Calculated properties

parallel bilayer of trigonal prismatic WSe<sub>2</sub> with metal over metal and anion over anion, at -2% biaxial strain, sites lettered from the bottom, anions in capitals by optB86b-vdW (remark: not checked against measurements; sensitive to the choice of valence shells) → relative stacking energy (AbA BcB set to zero) 65.74 meV per unit cell, interlayer distance between facing atomic planes 3.793 Å
bilayer MoSe<sub>2</sub> (0° twist, halfway between AbA BcB and AbA CaC), at +1% biaxial strain, sites lettered from the bottom, anions in capitals by r2SCAN+rVV10 (remark: not checked against measurements) → relative stacking energy (AbA BcB set to zero) 15.85 meV per unit cell, interlayer distance between facing atomic planes 3.348 Å
parallel bilayer of trigonal prismatic MoS<sub>2</sub> with metal over metal and anion over anion, at +1% biaxial strain, sites lettered from the bottom, anions in capitals by rev-vdW-DF2 (remark: not checked against measurements; sensitive to the choice of valence shells) → relative stacking energy (AbA BcB set to zero) 74.19 meV per unit cell, interlayer distance between facing atomic planes 3.629 Å
a bilayer of WSSe (S-W-Se from the bottom) on MoSe2 with its upper layer shifted 7/12 of the cell's long diagonal from AbA AbA stacking, sites lettered from the bottom, anions in capitals, strained to a common lattice, AbA BcB is at 1/3 by r2SCAN+rVV10 (remark: not checked against measurements) → relative stacking energy (AbA BcB set to zero) 12.13 meV per unit cell, interlayer distance between facing atomic planes 3.243 Å, electrostatic potential step Δφ across the slab (vacuum above minus below) 703.7 mV
a bilayer of H-MoSTe (S-Mo-Te from the bottom) on WSe2 midway between AbA BcB and AbA CaC stacking, sites lettered from the bottom, anions in capitals, strained to a common lattice by rev-vdW-DF2 (remark: not checked against measurements; sensitive to the choice of valence shells) → relative stacking energy (AbA BcB set to zero) 23.68 meV per unit cell, interlayer distance between facing atomic planes 3.154 Å
parallel bilayer of trigonal prismatic WS<sub>2</sub> with metal over metal and anion over anion, at +4% biaxial strain, sites lettered from the bottom, anions in capitals by optB86b-vdW (remark: not checked against measurements; sensitive to the choice of valence shells) → relative stacking energy (AbA BcB set to zero) 76.37 meV per unit cell, interlayer distance between facing atomic planes 3.655 Å